Simulation summary

* WMoO6 (Pmma): PBE energy of formation -2.06 eV per atom
* beta-WSi2: MACE-MPA-0 (machine-learned potential) energy of formation -0.29 eV per atom [lab value: WSi2 (I4/mmm): formation enthalpy = -92.885 kJ/mol]
* W3Ge2Si4 (Fmm2): PBEsol energy of formation -0.29 eV per atom
* YCu2Ge2 (I4/mmm): SCAN (remark: doubtful: it includes the strain energy of another functional's geometry) energy of formation -0.61 eV per atom
* SnSiO4 (P63): PBE (remark: doubtful: it includes the strain energy of another functional's geometry) energy of formation -1.98 eV per atom
* CoTaSi2 (Pmmm): PET-OMat-S (machine-learned potential) energy of formation -0.22 eV per atom
* SnBi2Te4 (I-4m2): LDA (remark: doubtful: it includes the strain energy of another functional's geometry) energy of formation -0.09 eV per atom [lab value: SnBi2Te4 (R-3m): formation enthalpy = -170.5 kJ/mol, or -0.2524 eV/atom (298 K, EMF)]
* Y2ZnO4 (R3m): PBE energy of formation -2.85 eV per atom
* WS2 (Pa-3): r2SCAN (remark: doubtful: it includes the strain energy of another functional's geometry) energy of formation -0.24 eV per atom [lab value: WS2 (C7, P63/mmc): formation enthalpy = -259.4 kJ/mol (298.15 K)]
* Li2CoNiO4 (I-4m2): PBEsol energy of formation -1.41 eV per atom
* Mg2YCAs (P4mm): r2SCAN energy of formation -0.65 eV per atom
* NbGe2 (I4/mmm): PET-OMAD-S (machine-learned potential) energy of formation -0.36 eV per atom [lab value: NbGe2 (hexagonal, P6222): formation enthalpy = -87.1 kJ/mol, or -0.301 eV/atom (298 K, derived from disproportionation temperature and thermodynamic data)]
* VMo2N3 (P-6m2): MACE-MPA-0 (machine-learned potential) energy of formation -0.59 eV per atom
* Ga5P3Sb2 (R3m): r2SCAN energy of formation -0.32 eV per atom
* Ti2CS2 (I4/mmm): r²SCAN+D3(BJ) energy of formation -0.95 eV per atom
* ZrCrN2 (P-6m2): PBE (remark: not the ground state) energy of formation -0.94 eV per atom
* Hf3Mo2CrN6 (P3m1): SevenNet-0 (machine-learned potential) (remark: not the ground state) energy of formation -0.95 eV per atom
* Hg3STe2 (P-3m1): MACE-MPA-0 (machine-learned potential) energy of formation 0.00 eV per atom
* PbSi2CGe2 (P3m1): PBEsol energy of formation 0.40 eV per atom
* Zn3Al2O6 (R3m): PBEsol energy of formation -2.17 eV per atom
* Nb2CuAl (Pmmm): r2SCAN energy of formation -0.16 eV per atom
* In5AsSb4 (R3m): TPSS (remark: doubtful: it includes the strain energy of another functional's geometry) energy of formation -0.08 eV per atom
* EuSnO2Cl2 (P4mm): r2SCAN (remark: doubtful: it includes the strain energy of another functional's geometry) energy of formation -2.12 eV per atom
* InGaSe2 (R3m): r²SCAN+D3(BJ) energy of formation -0.64 eV per atom